Computed values

HSE06 on r²SCAN geometries run on zinc oxide (ZnO) (space group P63mc), wurtzite structure, in shear on (10-11) along [-12-10], other stresses relaxed (remark: on a coarse k-mesh that may miss the band edges) finished: band gap (at r2SCAN's highest stress) = 2.33 eV
DFT (r2SCAN) run on silicon (Si) (space group Fd-3m), (111) cleavage through a layer of interstitial He, 1.95 He per nm² or 1 per 4 primitive cells of the plane, neutral cell, cut between atomic planes 2.36 Å apart (remark: on a k-mesh that may miss the band edges) finished: theoretical band gap (at a rigid opening of 2.2 Å) = 0.46 eV
DFT (r2SCAN) run on tungsten carbide (WC) (space group P-6m2), freestanding NW (wire axis ∥ [10-10], D = 0.65 nm), 16 atoms per repeat, as W8C8 (remark: magnetic here, unlike the bulk, perhaps spuriously; functionals differ widely on its moments) finished: theoretical band gap = 0.38 eV; vs observed: undoped WC (P-6m2): band gap 0 eV (a metal, no gap)
HSE06 on r²SCAN geometries run on germanium (Ge) (space group Fd-3m), in biaxial tension in (100), equal strains in the plane, free along its normal (remark: on a coarse k-mesh that may miss the band edges) finished: band gap (at r2SCAN's highest stress) = 0.00 eV
HSE06 on r²SCAN geometries run on indium antimonide (InSb) (space group F-43m), in tension along [110], other stresses relaxed (remark: on a coarse k-mesh that may miss the band edges) finished: band gap (at r2SCAN's highest stress) = 0.00 eV
HSE06 on r²SCAN geometries run on gallium nitride (GaN) (space group P63mc), wurtzite structure, under a constant hydrostatic tension of 2 GPa, in tension along [0001], other stresses relaxed, stress and strain counted from the hydrostatic state (remark: on a coarse k-mesh that may miss the band edges) finished: band gap (at r2SCAN's highest stress) = 1.70 eV
HSE06 on r²SCAN geometries run on silicon nitride (Si3N4) (space group P63/m), β-Si3N4-type structure, in shear on (01-10) along [2-1-10], other stresses relaxed (remark: on a coarse k-mesh that may miss the band edges) finished: band gap (at r2SCAN's highest stress) = 4.34 eV
DFT (r2SCAN) run on LiF (space group Fm-3m), cleavage on the (110) plane, cut between atomic planes 1.41 Å apart, with Li and F outermost on both sides (remark: on a k-mesh that may miss the band edges) finished: theoretical band gap (at a rigid opening of 1.05 Å) = 7.63 eV, theoretical band gap (at a rigid opening of 1.4 Å) = 6.94 eV, theoretical band gap (at a rigid opening of 1.9 Å) = 6.32 eV, theoretical band gap (at a rigid opening of 2.6 Å) = 5.92 eV, theoretical band gap (at a rigid opening of 3.6 Å) = 5.85 eV
HSE06 on r²SCAN geometries run on Al2O3 (space group R-3c), corundum-type structure, in tension along [2-1-10], other stresses relaxed (remark: past the first instability in r2SCAN; on a coarse k-mesh that may miss the band edges) finished: band gap (at r2SCAN's highest stress) = 5.71 eV
hybrid DFT (HSE06) run on free-standing monolayer MoS2 (2H) under 4% biaxial tension finished: theoretical band gap = 1.29 eV
DFT (r2SCAN) run on gallium oxide (Ga2O3) (space group C2/m), cleavage fracture on (001) planes, β-gallia-type structure, axes b < c < a, β = 104°, cut between atomic planes 0.71 Å apart, with O outermost on both sides (remark: on a k-mesh that may miss the band edges) finished: theoretical band gap (at a rigid opening of 0.15 Å) = 2.92 eV, theoretical band gap (at a rigid opening of 0.3 Å) = 2.61 eV, theoretical band gap (at a rigid opening of 0.45 Å) = 2.15 eV, theoretical band gap (at a rigid opening of 0.54 Å) = 1.91 eV, theoretical band gap (at a rigid opening of 0.6 Å) = 1.75 eV, theoretical band gap (at a rigid opening of 0.8 Å) = 1.31 eV
HSE06 on r²SCAN geometries run on aluminum nitride (AlN) (space group P63mc), ordered substitutional alloy with Ga occupying 1/6 of the Al sites, wurtzite structure, neutral Al5GaN6 cell of symmetry P31m, in shear on (10-10) along [-12-10], other stresses relaxed (remark: on a coarse k-mesh that may miss the band edges) finished: band gap (from the highest filled to the lowest empty level, so zero if the guest adds carriers, at r2SCAN's highest stress) = 4.38 eV
DFT (r2SCAN) run on IrAl (space group Pm-3m), freestanding NW (wire axis ∥ [110], D = 0.57 nm), 8 atoms per repeat, as Al4Ir4 finished: theoretical band gap = 0.23 eV
DFT (r2SCAN) run on aluminum arsenide (AlAs) (space group F-43m), in tension along [111], other stresses relaxed (remark: on a coarse k-mesh that may miss the band edges) finished: band gap (at r2SCAN's highest stress) = 0.50 eV
DFT (r2SCAN) run on (-103) twin boundary in monoclinic HfO2 (remark: from thin grains and few k-points, so it can be tenths of an eV off; the two grains' band edges are offset, which narrows the gap; a lower structure may exist; may depend on the cell's size) finished: theoretical band gap = 4.23 eV
DFT (r2SCAN) run on boron nitride (BN) (space group F-43m), cleavage fracture on (110) planes, cut between atomic planes 1.28 Å apart, with B and N outermost on both sides (remark: on a k-mesh that may miss the band edges) finished: theoretical band gap (at a rigid opening of 0.15 Å) = 4.88 eV, theoretical band gap (at a rigid opening of 0.3 Å) = 4.72 eV, theoretical band gap (at a rigid opening of 0.45 Å) = 4.47 eV, theoretical band gap (at a rigid opening of 0.6 Å) = 4.10 eV, theoretical band gap (at a rigid opening of 0.8 Å) = 3.64 eV, theoretical band gap (at a rigid opening of 1.05 Å) = 3.34 eV
DFT (r2SCAN) run on titanium dioxide (TiO2) (space group P42/mnm), cleavage fracture on (110) planes, rutile-type structure, cut between atomic planes 0.71 Å apart, with O outermost on both sides (remark: on a k-mesh that may miss the band edges) finished: theoretical band gap (at a rigid opening of 0.15 Å) = 2.21 eV, theoretical band gap (at a rigid opening of 0.3 Å) = 2.19 eV, theoretical band gap (at a rigid opening of 0.45 Å) = 2.15 eV, theoretical band gap (at a rigid opening of 0.6 Å) = 2.11 eV, theoretical band gap (at a rigid opening of 0.8 Å) = 2.04 eV, theoretical band gap (at a rigid opening of 1.05 Å) = 1.88 eV
G0W0@r²SCAN run on free-standing monolayer phosphorene finished: theoretical band gap = 2.18 eV
PBEsol on rescaled r²SCAN geometries run on tantalum nitride (TaN) (space group P-6m2), freestanding NW (wire axis ∥ [10-10], D = 0.57 nm), 12 atoms per repeat, as Ta6N6 (remark: run without spin, though it may be magnetic) finished: theoretical band gap = 0.22 eV; vs observed: undoped TaN (ε, hexagonal B35): band gap 0 eV (a metal, no gap)
hybrid DFT (HSE06) run on (321) twin boundary in rutile SnO2 (remark: from thin grains and few k-points, so it can be tenths of an eV off) finished: theoretical band gap = 2.49 eV, highest occupied level relative to the bulk valence band maximum = 0.17 eV, lowest empty level relative to the bulk conduction band minimum = -0.27 eV
HSE06 on r²SCAN geometries run on GaAs (space group F-43m), ordered alloy with Cd on 1 of 8 Ga sites, neutral Ga7CdAs8 cell of symmetry F-43m, in tension along [111], other stresses relaxed (remark: on a coarse k-mesh that may miss the band edges) finished: band gap (from the highest filled to the lowest empty level, so zero if the guest adds carriers, at r2SCAN's highest stress) = 0.00 eV
DFT (r2SCAN) run on magnesium oxide (MgO) (space group Fm-3m), cleavage fracture on (211) planes, cut between atomic planes 0.86 Å apart, with Mg and O outermost on both sides (remark: on a k-mesh that may miss the band edges) finished: theoretical band gap (at a rigid opening of 0.15 Å) = 5.53 eV, theoretical band gap (at a rigid opening of 0.3 Å) = 5.10 eV, theoretical band gap (at a rigid opening of 0.45 Å) = 4.56 eV, theoretical band gap (at a rigid opening of 0.6 Å) = 3.99 eV, theoretical band gap (at a rigid opening of 0.71 Å) = 3.56 eV, theoretical band gap (at a rigid opening of 0.8 Å) = 3.21 eV
hybrid DFT (HSE06) run on Σ11 (332)[1-10] symmetric tilt grain boundary in diamond-cubic C (remark: from thin grains and few k-points, so it can be tenths of an eV off) finished: theoretical band gap = 5.40 eV, highest occupied level relative to the bulk valence band maximum = -0.23 eV, lowest empty level relative to the bulk conduction band minimum = -0.19 eV
DFT (r2SCAN) run on silica (SiO2) (space group P3121), α-quartz structure, in tension along [10-11], other stresses relaxed (remark: the indices depend on the axes' setting, which may be turned 180° about c from the usual one; on a k-mesh that may miss the band edges) finished: theoretical band gap (at 10% tensile strain) = 6.20 eV, theoretical band gap (at 12.5% tensile strain) = 6.04 eV, theoretical band gap (at 15% tensile strain) = 5.81 eV, theoretical band gap (at 17.5% tensile strain) = 5.53 eV, theoretical band gap (at 20% tensile strain) = 5.20 eV, theoretical band gap (at 22.5% tensile strain) = 4.79 eV